Computed values

At the HSE06 hybrid DFT level, a sheet of MgPSe$_{3}$ shows an ionization potential of 6.6 eV. According to HSE06 hybrid DFT, the (010) face of AlAgS$_{2}$ in Pna2$_{1}$ (3.9 Å film) has an ionization potential of 7.0 eV. According to r2SCAN meta-GGA, the (10-10) face of Zn$_{2}$CdS$_{3}$ in P31m (17.5 Å film) has an ionization potential of 6.2 eV. At the r2SCAN meta-GGA level, the (100) surface of Sc2V3O8 in C2/m (5.0 Å film) shows an ionization potential of 1.3 eV. According to HSE06 hybrid DFT, the (100) face of Zn$_{2}$CdMg$_{2}$Te$_{5}$ in I-4m2 (6.7 Å film) has an ionization potential of 5.8 eV. At the r²SCAN+D3(BJ) level, a sheet of AgNCO in P2$_{1}$/m (3 layers) shows an ionization potential of 7.5 eV. According to DFT-LDA, a sheet of BiSb$_{3}$SeTe$_{5}$ in Cm (2 layers) (remark: doubtful) has an ionization potential of 4.8 eV. According to vdW-DF2, the (100) face of SnBe$_{2}$GeP$_{4}$ in I-4 (5.3 Å film) (remark: doubtful: the cells may differ in a second way, such as a distortion that only some of them made, so their differences needn't come from the stated change) has an ionization potential of 5.1 eV. At the r2SCAN meta-GGA level, the (001) face of GaAuBa in P2$_{1}$3 (6.9 Å film) shows an ionization potential of 2.8 eV. At the HSE06+D3(BJ) level, a sheet of AsP$_{3}$ in Cm (1 layer) (remark: doubtful) shows an ionization potential of 6.6 eV. At the r2SCAN meta-GGA level, a sheet of alpha-SnO (1 layer) shows an ionization potential of 5.8 eV. When SnO (P4/nmm) is measured, the ionisation energy is 4.65 eV (film, p-type, measured in air, photoelectron spectroscopy in air). According to DFT (PBEsol), the (110) face of ZnGeN$_{2}$ in I-42d (8.0 Å film) has an ionization potential of 5.9 eV. According to HSE12s, the (010) face of Ti$_{2}$Te$_{3}$ in C2/m (7.5 Å film) has an ionization potential of 4.9 eV. According to DFT (PBEsol), the (100) face of CrBaO$_{4}$ in I4$_{1}$/amd (3.9 Å film) has an ionization potential of 6.8 eV. According to r2SCAN meta-GGA, the (100) face of Sr$_{2}$GeO$_{4}$ in P2$_{1}$/m (10.8 Å film) has an ionization potential of 5.9 eV. According to DFT-LDA, the (100) surface of GeO2 in Pnma (7.2 Å film) has an ionization potential of 6.7 eV. At the HSE12s level, the (100) face of Ra$_{2}$TeF$_{2}$ in I4/mmm (4.4 Å film) shows an ionization potential of 3.8 eV. At the DFT (PBEsol) level, the (100) surface of In5As4Sb in Imm2 (8.7 Å film) shows an ionization potential of 4.8 eV. According to r2SCAN meta-GGA, the (11-20) face of Hg$_{3}$S$_{2}$Se in P3m1 (4.2 Å film) has an ionization potential of 5.7 eV. At the r²SCAN+rVV10 level, a sheet of Sn$_{2}$MnO$_{2}$Cl$_{2}$ in C2/m (2 layers) (remark: not the ground state) shows an ionization potential of 5.3 eV. At the rev-vdW-DF2 level, the (010) face of NaO in Immm (12.1 Å film) shows an ionization potential of 3.9 eV. According to r²SCAN+SOC, the (11-20) face of SnCa$_{2}$Te$_{3}$ in P-3m1 (13.4 Å film) has an ionization potential of 4.4 eV. According to DFT (PBEsol), the (100) face of Zn$_{2}$Hg$_{2}$CdSe$_{5}$ in Imm2 (4.2 Å film) has an ionization potential of 5.3 eV. At the DFT (PBEsol) level, the (11-20) face of SnAlBaH in P3m1 (9.1 Å film) shows an ionization potential of 3.9 eV. At the DFT (PBEsol) level, the (11-20) surface of K5AuP2 in R-3m (11.1 Å film) shows an ionization potential of 2.3 eV. At the r2SCAN meta-GGA level, the (11-20) face of Ca$_{2}$RaSb$_{2}$ in P-3m1 (10.3 Å film) shows an ionization potential of 3.8 eV. At the r2SCAN meta-GGA level, a (110) film of LaCN$_{2}$F (about 13 Å thick (on the ordered crystal's own axes), with Cl for the outermost F) shows an ionization potential of 6.4 eV. At the HSE06 hybrid DFT level, the (001) surface of HoVO4 in I41/a (11.1 Å film) shows an ionization potential of 8.3 eV. At the optB88-vdW level, the (100) face of GaInNa$_{2}$Se$_{4}$ in I-4 (13.4 Å film) shows an ionization potential of 5.6 eV. According to DFT (PBEsol), a (100) film of PtSiS (about 9 Å thick, with Se for the outermost S) has an ionization potential of 4.9 eV. At the r2SCAN meta-GGA level, the (001) face of NbNiO$_{4}$ in C2/m (6.1 Å film) shows an ionization potential of 6.9 eV. According to r2SCAN meta-GGA, the (110) surface of Zr2N2O in C2/m (11.7 Å film) has an ionization potential of 5.0 eV.